Computed values

rev-vdW-DF2 run on orthorhombic InAlRhIrFe₂Hf₂ in I2₁2₁2₁, no. 24 finished: electronic density of states near the Fermi level (within about 0.4 eV) = 0.352 states/eV per atom
GGA-PBEsol run on Ba2Au in I4/mmm finished: electronic density of states near the Fermi level (within about 0.4 eV) = 0.880 states/eV per atom
r2SCAN meta-GGA run on hexagonal Sc₁₀Ge₃As₃ in P6̄2m, no. 189, neutral missing scandium atom (v_Sc) (next to 3 As, 2 Ge and 10 Sc), 32-atom supercell finished: electronic density of states near the Fermi level (within about 0.4 eV) = 0.677 states/eV per atom
r2SCAN meta-GGA run on hexagonal AgZn₃Cd₆Sr in P6̄m2, no. 187 finished: electronic density of states near the Fermi level (within about 0.4 eV) = 0.333 states/eV per atom, enthalpy of mixing ΔH_mix from the P6̄m2 end members SrCd₆Zn₄ and SrCd₆Ag₄ = 0.046 meV atom⁻¹
r2SCAN meta-GGA run on Cu3Au-type Cu₃Pd, niobium-on-palladium substitution (Nb_Pd), 1 in every 8 substituted finished: electronic density of states near the Fermi level (within about 0.4 eV) = 0.417 states/eV per atom
r2SCAN meta-GGA run on tetragonal GaFe₂Si in P4/mmm, no. 123 finished: electronic density of states near the Fermi level (within about 0.4 eV) = 0.767 states/eV per atom, maximum atom-resolved spin moment = 0.111 μB
HSE06 hybrid DFT run on tetragonal Mo₈Ta in I4/mmm, no. 139 finished: electronic density of states near the Fermi level (within about 0.4 eV) = 0.431 states/eV per atom
HSE06 hybrid DFT run on tetragonal IrRhSrGe₂ in I4̄m2, no. 119, neutral missing rhodium atom (v_Rh), 25-atom supercell finished: electronic density of states near the Fermi level (within about 0.4 eV) = 0.246 states/eV per atom
rVV10 run on monoclinic Hf₃S₂SeTe₃ in Cm, no. 8, neutral missing hafnium atom (v_Hf) (next to 3 S, 2 Se and 1 Te), 27-atom supercell (remark: doubtful: the cell, or its vacuum, may be too small for this result) finished: electronic density of states near the Fermi level (within about 0.4 eV) = 0.108 states/eV per atom
r2SCAN meta-GGA run on Pt2Au2Cu3 in P-1, Zn substituting for Au, 1 in 8 finished: electronic density of states near the Fermi level (within about 0.4 eV) = 0.388 states/eV per atom
rVV10 run on monoclinic Ge₃Sb₂SeTe₅ in Cm, no. 8 (remark: doubtful) finished: electronic density of states near the Fermi level (within about 0.4 eV) = 0.275 states/eV per atom
HSE06 hybrid DFT run on orthorhombic ZnIrMg in Imma, no. 74 finished: electronic density of states near the Fermi level (within about 0.4 eV) = 0.366 states/eV per atom, shear modulus (VRH average) = 66.97 GPa, polycrystalline Young's modulus (Hill) = 172.4 GPa, ν_VRH = 0.287
r2SCAN meta-GGA run on orthorhombic Sn₂In₂Sr₃ in Immm, no. 71, aluminum-on-tin substitution (Al_Sn), 1 in every 10 substituted finished: electronic density of states near the Fermi level (within about 0.4 eV) = 0.317 states/eV per atom
vdW-DF-cx run on tetragonal Al₄Ni₂PtRu in P4mm, no. 99, neutral missing platinum atom (v_Pt), 32-atom supercell finished: electronic density of states near the Fermi level (within about 0.4 eV) = 0.406 states/eV per atom
HSE06 hybrid DFT run on tetragonal Sn₃Ir₄La₂Sb in P4̄m2, no. 115, neutral oxygen interstitial defect (Oᵢ), 30-atom supercell finished: electronic density of states near the Fermi level (within about 0.4 eV) = 0.309 states/eV per atom
GGA-PBEsol run on Ta2MnRu3 in P4/mmm finished: electronic density of states near the Fermi level (within about 0.4 eV) = 0.635 states/eV per atom, spin polarization P close to the Fermi level = 14.55 %, maximum atom-resolved spin moment = 3.574 μB
r2SCAN meta-GGA run on hexagonal WV₂B₆ in P6/mmm, no. 191, neutral missing vanadium atom (Va_V), 27-atom supercell finished: electronic density of states near the Fermi level (within about 0.4 eV) = 0.337 states/eV per atom
HISS run on tetragonal AlYSi in I4₁md, no. 109, neutral argon interstitial defect (Arᵢ), 30-atom supercell finished: electronic density of states near the Fermi level (within about 0.4 eV) = 0.269 states/eV per atom
HSE06 hybrid DFT run on tetragonal PdV₇ in I4/mmm, no. 139 finished: electronic density of states near the Fermi level (within about 0.4 eV) = 0.682 states/eV per atom
MS-PBEl run on BaIrRhSi2 in I-4m2, neutral Ir-on-Si antisite, 25-atom cell finished: electronic density of states near the Fermi level (within about 0.4 eV) = 0.426 states/eV per atom
r2SCAN meta-GGA run on tetragonal Al₅Ru in I4/mcm, no. 140 finished: electronic density of states near the Fermi level (within about 0.4 eV) = 0.423 states/eV per atom
r2SCAN meta-GGA run on tetragonal TiAl₃ (titanium trialuminide) in I4/mmm, no. 139, zinc-on-titanium substitution (Zn_Ti) (site 2 of 2), dopant: Zn, 25% finished: electronic density of states near the Fermi level (within about 0.4 eV) = 0.440 states/eV per atom
HSE06 hybrid DFT run on 1T-TiTe2 in P-3m1, Ir substituting for Ti, 1 in 9 finished: electronic density of states near the Fermi level (within about 0.4 eV) = 0.212 states/eV per atom
HSE06 hybrid DFT run on AlB2-type scandium diboride, lead-on-scandium substitution (Pb_Sc), dopant: Pb, 12.5% finished: electronic density of states near the Fermi level (within about 0.4 eV) = 0.257 states/eV per atom
GGA-PBEsol run on NiP2 in Pnnm finished: electronic density of states near the Fermi level (within about 0.4 eV) = 0.252 states/eV per atom
optB86b-vdW run on trigonal W₃NbSe₇Te in P3m1, no. 156, iodine-on-selenium substitution (I_Se) (site 4 of 7), 1 in every 21 substituted finished: electronic density of states near the Fermi level (within about 0.4 eV) = 0.219 states/eV per atom
GGA-PBEsol run on monoclinic CaSr₄B₃PN₅ in Pm, no. 6, pair in the middle configuration finished: electronic density of states near the Fermi level (within about 0.4 eV) = 0.070 states/eV per atom
r2SCAN+rVV10 run on tetragonal SnRh₂Cr in I4/mmm, no. 139, neutral rhodium-on-tin antisite defect (Rh_Sn), 32-atom supercell (remark: doubtful: the average over energy may be far from the value at the Fermi level itself, and can even change the other way) finished: electronic density of states near the Fermi level (within about 0.4 eV) = 0.656 states/eV per atom
r2SCAN+rVV10 run on Hf3Zr2C4N in R-3m, S substituting for N, 1 in 4 finished: electronic density of states near the Fermi level (within about 0.4 eV) = 0.187 states/eV per atom
r2SCAN+SOC run on Mg3Hf2 in R-3m, Zr substituting for Hf, 1 in 14 finished: electronic density of states near the Fermi level (within about 0.4 eV) = 0.593 states/eV per atom
GGA-PBEsol run on orthorhombic NiNbTi in Ima2, no. 46, neutral missing nickel atom (v_Ni), 24-atom supercell finished: electronic density of states near the Fermi level (within about 0.4 eV) = 1.149 states/eV per atom
HSE06 hybrid DFT run on Cr4VTe8 in P-3m1, Bi substituting for Te (3-fold site), 1 in 16 finished: electronic density of states near the Fermi level (within about 0.4 eV) = 0.297 states/eV per atom, spin polarization P close to the Fermi level = 32.28 %, maximum atom-resolved spin moment = 3.739 μB